Formula & Symmetry & Theory & Remark & Result \\
\hline
tetragonal Ta$_2$Pt & I4/mmm & EAM (force field) & doubtful: it relaxed to a cell whose proportions differ from the given one's by over 8% & second-order elastic constant C$_{11}$ 344.9 GPa; second-order elastic constant C$_{12}$ 69.12 GPa; second-order elastic constant C$_{13}$ 151.1 GPa; second-order elastic constant C$_{33}$ 226.7 GPa; second-order elastic constant C$_{44}$ 40.29 GPa \\
tetragonal MgWO$_4$ & I4$_1$/a & DFT-PBEsol & doubtful: the cell is unstable against strain in DFT & second-order elastic constant C$_{11}$ 143.9 GPa; second-order elastic constant C$_{12}$ 96.14 GPa; second-order elastic constant C$_{13}$ 79.96 GPa; second-order elastic constant C$_{33}$ 138.0 GPa; second-order elastic constant C$_{44}$ 4.46 GPa \\
Ta2C & R-3m & DFT-PBEsol & doubtful: the cell is unstable against strain in DFT & second-order elastic constant C$_{11}$ 360.8 GPa; second-order elastic constant C$_{12}$ 186.6 GPa; second-order elastic constant C$_{13}$ 200.8 GPa; second-order elastic constant C$_{33}$ 381.4 GPa; second-order elastic constant C$_{44}$ -72.65 GPa \\
Ba3NAs & P63/mmc & DFT-PBEsol & doubtful: the cell is unstable against strain in DFT & second-order elastic constant C$_{11}$ 71.13 GPa; second-order elastic constant C$_{12}$ 16.45 GPa; second-order elastic constant C$_{13}$ 9.80 GPa; second-order elastic constant C$_{33}$ 82.58 GPa; second-order elastic constant C$_{44}$ -10.40 GPa \\
AuCuAg & P3m1 & MACE-MPA-0 (machine-learned potential) & - & second-order elastic constant C$_{11}$ 160.2 GPa; second-order elastic constant C$_{12}$ 86.12 GPa; second-order elastic constant C$_{13}$ 66.81 GPa; second-order elastic constant C$_{33}$ 180.0 GPa; second-order elastic constant C$_{44}$ 19.76 GPa \\
tetragonal PdNiCuSi & I$\bar{4}$m2 & MACE-MPA-0 (machine-learned potential) & doubtful: the cell is unstable against strain in DFT & second-order elastic constant C$_{11}$ 180.5 GPa; second-order elastic constant C$_{12}$ 185.7 GPa; second-order elastic constant C$_{13}$ 171.2 GPa; second-order elastic constant C$_{33}$ 228.2 GPa; second-order elastic constant C$_{44}$ 59.50 GPa \\
tetragonal Zr$_5$Li & P4/mmm & PET-MAD-S 1.6 (machine-learned potential) & - & second-order elastic constant C$_{11}$ 114.2 GPa; second-order elastic constant C$_{12}$ 30.07 GPa; second-order elastic constant C$_{13}$ 57.49 GPa; second-order elastic constant C$_{33}$ 73.12 GPa; second-order elastic constant C$_{44}$ 40.88 GPa \\
In2HfN3 & P-3m1 & PET-OMat-S (machine-learned potential) & - & second-order elastic constant C$_{11}$ 250.7 GPa; second-order elastic constant C$_{12}$ 80.66 GPa; second-order elastic constant C$_{13}$ 54.24 GPa; second-order elastic constant C$_{33}$ 228.4 GPa; second-order elastic constant C$_{44}$ -8.50 GPa \\
cubic ZrIrAuAl & F$\bar{4}$3m & SevenNet-l3i5 (machine-learned potential) & doubtful: the cell is unstable against strain in DFT & second-order elastic constant C$_{11}$ 130.6 GPa; second-order elastic constant C$_{12}$ 166.8 GPa; second-order elastic constant C$_{44}$ -295.7 GPa \\
Pt4Sb & I4/m & DFT-PBEsol & doubtful: the cell is unstable against strain in DFT & second-order elastic constant C$_{11}$ 248.0 GPa; second-order elastic constant C$_{12}$ 233.1 GPa; second-order elastic constant C$_{13}$ 187.0 GPa; second-order elastic constant C$_{33}$ 248.2 GPa; second-order elastic constant C$_{44}$ 12.82 GPa \\
cubic Ta$_2$MoAu & Fm$\bar{3}$m & MACE-MPA-0 (machine-learned potential) & - & second-order elastic constant C$_{11}$ 224.4 GPa; second-order elastic constant C$_{12}$ 246.0 GPa; second-order elastic constant C$_{44}$ 72.61 GPa \\
SrSn2Sb2 & R-3m & DFT-PBEsol & doubtful: the cell is unstable against strain in DFT & second-order elastic constant C$_{11}$ 45.58 GPa; second-order elastic constant C$_{12}$ 22.72 GPa; second-order elastic constant C$_{13}$ 17.48 GPa; second-order elastic constant C$_{33}$ 36.14 GPa; second-order elastic constant C$_{44}$ -9.88 GPa \\
Cu2TeF6 & R-3 & PET-MAD-S 1.6+D3(BJ) (machine-learned potential) & - & second-order elastic constant C$_{11}$ 68.21 GPa; second-order elastic constant C$_{12}$ 81.79 GPa; second-order elastic constant C$_{13}$ 17.52 GPa; second-order elastic constant C$_{33}$ 25.40 GPa; second-order elastic constant C$_{44}$ 26.36 GPa \\
cubic VPt$_2$Al & Fm$\bar{3}$m & SevenNet-0 (machine-learned potential) & doubtful: the cell is unstable against strain in DFT & second-order elastic constant C$_{11}$ 112.7 GPa; second-order elastic constant C$_{12}$ 204.3 GPa; second-order elastic constant C$_{44}$ -523.2 GPa \\
tetragonal Pd$_3$GeSi$_2$ & P4/mmm & PET-MAD-S 1.6 (machine-learned potential) & - & second-order elastic constant C$_{11}$ 154.8 GPa; second-order elastic constant C$_{12}$ 107.1 GPa; second-order elastic constant C$_{13}$ 108.3 GPa; second-order elastic constant C$_{33}$ 173.2 GPa; second-order elastic constant C$_{44}$ -0.55 GPa \\
Sr2RuTlO6 & Fm-3m & DFT-PBEsol & not the ground state & second-order elastic constant C$_{11}$ 258.2 GPa; second-order elastic constant C$_{12}$ 86.07 GPa; second-order elastic constant C$_{44}$ -2.19 GPa; max. atomic spin moment m$_s$ 1.655 μB \\